DFT results

Pd₂Rb₃CsH₈ (P-4, No. 81) by HSE06 hybrid DFT → cell volume per atom 22.4 Å3/atom
Ni₂Zr₃HfGe₂Si₂ (Cm, No. 8), (010) in-plane biaxial strain of -1.5% by DFT-LDA (remark: doubtful: the average over energy may be far from the value at the Fermi level itself, and can even change the other way) → density of states N(E) averaged over approximately E_F ± 0.2 eV 0.552 states/eV per atom
RhRbS₂ (R-3m, No. 166) by DFT-LDA → cell volume per atom 19.8 Å3/atom
MgP₂ (Cmce, No. 64) by TM → ΔH_f -0.40 eV per atom